Compound; Symmetry; System; Theory; Volume [Å³/atom]
tetragonal Na₂CuAsTe₄; I4̄2m; -; r²SCAN; 33.5
triclinic Ca₃Hf₃Sb₂P₄; P1̄; -; r²SCAN; 23.2
hexagonal GaBNAs; P6̄m2; +1% biaxial strain in the (0001) plane; PET-OMAD-S+D3(BJ) (machine-learned potential); 15.4
cubic LaO₂; Fm3̄m; -; GGA-PBEsol; 15.2
trigonal TiSn₃C₄; P3m1; -; TM; 15.2
tetragonal ScAuIn₅; P4/mmm; -; DFT-LDA; 22.1
ZnSnSSe; P2/m; -; HSE; 21.7
monoclinic PbCdSn₂Se₄; P2/m; +1.6% biaxial strain in the (001) plane; WC; 26.2
tetragonal ordered Mg₀.₅Zn₀.₅O; P4/mmm; +0.5% uniaxial strain along [110]; r²SCAN; 9.6
orthorhombic Ta₅W; Cmmm; -; PET-OMAD-S (machine-learned potential); 17.3
monoclinic Y₂H₂O₂SeS; Pm; -; GGA-PBEsol; 17.5
monoclinic Ti₃NbSi₈; Cm; -; MACE-MPA-0 (machine-learned potential); 14.5
monoclinic KBrF₂; C2/m; -; r²SCAN; 22.4
VRuCoSi3; R3m; +2% biaxial strain in the (0001) plane; r2SCAN+rVV10; 14.2
cubic Ba₂GaTaO₆; Fm3̄m; -; B1WC; 12.8
tetragonal CsMg₄PAs₂; P4/mmm; at 1.5 GPa; MACE-MPA-0 (machine-learned potential); 25.1
tetragonal PrMnSi; P4/nmm; -; GGA-PBEsol; 18.0
monoclinic ordered BiSbSTe₀.₅Se₁.₅; Cm; -; rVV10; 29.2
BaZnCd; C2/m; -; HISS; 29.5
orthorhombic ordered BeSe₀.₇₅S₀.₂₅; Amm2; -; HSE; 17.1
hexagonal BaZrSe₂; P6₃/mmc; -; r²SCAN; 26.3
tetragonal NaAgAl₂S₄; I4̄; +1% biaxial strain in the (001) plane; HISS; 21.9
Ta3HfC4; Pmmm; -; r2SCAN+SOC; 11.4
tetragonal Rb₂SeCl₄IBr; I4mm; -; GGA-PBEsol; 30.7